First-principles data

Crystal	Space group	System	Method	Remark	Result
A15 Nb3Sn	Pm-3n	Hf substituting for Nb, 1 in 24	rev-vdW-DF2	doubtful: it includes the strain energy of another functional's geometry	energy of substitution 0.0 eV
rhombohedral Mo-Ru-Cu-Al compound Mo₂Ru₄CuAl(112̄0) surface	R3̄m	slab thickness = 4.3 Å	r2SCAN+D3(BJ)+SOC	-	workfunction 4.9 eV
tetragonal Y-Cu compound Y₃Cu(110) surface	P4/mmm	slab thickness = 9.8 Å	GGA-PBEsol	-	workfunction 3.0 eV
Au3In3Sb	R-3	(10-11) surface, 13.2 Å film	HSE06 hybrid DFT	-	N(E) within ~0.2 eV of E_F 0.300 states/eV per atom
Nb6VPd	I4/mmm	(100) surface, 11.4 Å film	MACE-MPA-0 (machine-learned potential)	-	surface formation energy 2.0 J/m²
GaAl4AsSb4	Imm2	(100) surface, 8.6 Å film	vdW-DF3-opt1	doubtful: it includes the strain energy of another functional's geometry	surface formation energy 0.7 J/m²
RhCo2Pt	I-4m2	(100) surface, 7.4 Å film	HSE06 hybrid DFT	-	total magnetic moment per atom 1.5 μ_B/atom
Ba2PtPdGa6	R-3m	(11-20) surface, 6.5 Å film	HSE06 hybrid DFT	-	workfunction 3.6 eV
Pt2Ni	I4/mmm	(001) surface, 22.0 Å film	GGA-PBEsol	-	average nearest-neighbor distance 2.580 Å; separation of the film's two opposite outermost atomic planes 19.94 Å; shortest interatomic contact 2.559 Å
trigonal tantalum tungsten molybdenum phosphide (TaWMo₂P₄)	P3m1	-	GGA-PBEsol	-	N(E) within ~0.2 eV of E_F 0.404 states/eV per atom; polycrystalline shear modulus in the Voigt-Reuss-Hill approximation 142.2 GPa; polycrystalline Young's modulus (Hill) 355.4 GPa; stiffness matrix element C11 352.3 GPa; stiffness matrix element C12 133.7 GPa; stiffness matrix element C13 176.0 GPa
orthorhombic Hf₃Zr₂MnGaSb₂	Amm2	-	rev-vdW-DF2	-	total magnetic moment per atom 0.4 μ_B/atom
Y-Ag-Sn compound YAgSn	-	(101̄0)-oriented film, roughly 8 angstroms thick	HSE06 hybrid DFT	-	N(E) within ~0.2 eV of E_F 0.319 states/eV per atom
Ca6Sn2NF	Fm-3m	neutral Ca interstitial, 30-atom cell	r2SCAN+D3(BJ)-ATM	doubtful: the moment doesn't fit the electron count, so bands are partly filled on this k-mesh	total spin moment per cell 1.556 Bohr magnetons; largest local magnetic moment (spin contribution) 0.164 Bohr magnetons
monoclinic Hf₂VPd₂Ni₂As₄	Pm	In atom occupying a Pd lattice site (In_Pd) (10-fold site), 1/6 substitution	GGA-PBEsol	-	N(E) within ~0.4 eV of E_F 0.516 states/eV per atom; spin polarization near E_F 20.40 %; total spin moment per cell 3.488 Bohr magnetons; largest local magnetic moment (spin contribution) 1.375 Bohr magnetons
RhNi	I41/amd	(100) surface, 3.6 Å film	HSEsol	-	N(E) within ~0.2 eV of E_F 0.308 states/eV per atom; spin polarization near E_F -7.09 %; largest local magnetic moment (spin contribution) 1.276 Bohr magnetons
CaPdAlSi2	I-4m2	neutral Si vacancy, 45-atom cell	r2SCAN+SOC	-	N(E) within ~0.4 eV of E_F 0.238 states/eV per atom